When an In atom (neighbours O at 2.06, 2.06, 2.09, 2.18 and 2.23 Å; nearest metal Zn at 2.89 Å; 3.54 Å from the defect) at an O vacancy holding one H (charge 0; as H on metal; the missing O was bonded to 1 In and 2 Ga; nearest metals Ga at 1.6 Å, In at 2.1 Å, Ga at 2.4 Å, In at 3.5 Å and Zn at 3.5 Å) in InGaZnO$_4$ (amorphous, low density, 5.53 g/cm³) is calculated with LAK on r2SCAN geometries (remark: not checked against measurements; a learned potential made the glass; the isotropic part lacks core polarization; this form is never the stable one in HSE06), the isotropic ¹¹⁵In hyperfine coupling is 35.5 MHz, the principal ¹¹⁵In hyperfine value (smallest in size) is 29.4 MHz, the principal ¹¹⁵In hyperfine value (middle in size) is 30.0 MHz and the principal ¹¹⁵In hyperfine value (largest in size) is 47.2 MHz.
When an In atom (neighbours O at 2.05, 2.05, 2.16, 2.19, 2.20 and 2.56 Å; nearest metal Ga at 3.02 Å; 4.53 Å from the defect) at an O vacancy (charge +1; the missing O was bonded to 2 Ga; nearest metals Ga at 1.9 Å, Ga at 2.4 Å, Zn at 2.7 Å, Ga at 2.9 Å and Zn at 3.0 Å) in amorphous In-Ga-Zn oxide (In:Ga:Zn = 1:4:1) is calculated with HSE06 on r2SCAN geometries (remark: not checked against measurements; a learned potential made the glass; this method's Ga and In couplings were 30 to 70% too small in two measured radicals; the isotropic part lacks core polarization; this form is never the stable one in HSE06), the isotropic ¹¹⁵In hyperfine coupling is 98.0 MHz, the principal ¹¹⁵In hyperfine value (smallest in size) is 96.0 MHz, the principal ¹¹⁵In hyperfine value (middle in size) is 97.0 MHz and the principal ¹¹⁵In hyperfine value (largest in size) is 100 MHz.
We ran r2SCAN on an In atom (neighbours O at 2.02, 2.08, 2.10 and 2.12 Å; nearest metal Zn at 2.88 Å; 2.63 Å from the defect) at an O vacancy (charge +1; the missing O was bonded to 1 In and 3 Zn; nearest metals Zn at 1.9 Å, Zn at 1.9 Å, Zn at 2.5 Å, In at 2.6 Å and In at 3.3 Å) in amorphous indium-zinc oxide (1:3 In:Zn) (remark: not checked against measurements; a learned potential made the glass; it may ionize in a larger cell; this method's Ga and In couplings were 30 to 70% too small in two measured radicals; the isotropic part lacks core polarization; this form is never the stable one in HSE06) and found that its isotropic ¹¹⁵In hyperfine coupling is 93.0 MHz, its principal ¹¹⁵In hyperfine value (smallest in size) is 92.0 MHz, its principal ¹¹⁵In hyperfine value (middle in size) is 93.0 MHz and its principal ¹¹⁵In hyperfine value (largest in size) is 95.0 MHz.
We ran LAK on r2SCAN geometries on an In atom (neighbours O at 2.05, 2.14, 2.18, 2.18, 2.25 and 2.51 Å; nearest metal Ga at 2.93 Å; 5.22 Å from the defect) at an O vacancy holding one H (charge 0; as H on metal; the missing O was bonded to 3 Ga; nearest metals Ga at 1.9 Å, Ga at 1.9 Å, Ga at 2.0 Å, Ga at 3.3 Å and Ga at 3.3 Å) in amorphous In-Ga-Zn-O (In:Ga:Zn = 1:3:2) (remark: not checked against measurements; a learned potential made the glass; it may ionize in a larger cell; the isotropic part lacks core polarization; this form is never the stable one in HSE06) and found that its isotropic ¹¹⁵In hyperfine coupling is 259 MHz, its principal ¹¹⁵In hyperfine value (smallest in size) is 255 MHz, its principal ¹¹⁵In hyperfine value (middle in size) is 256 MHz and its principal ¹¹⁵In hyperfine value (largest in size) is 267 MHz.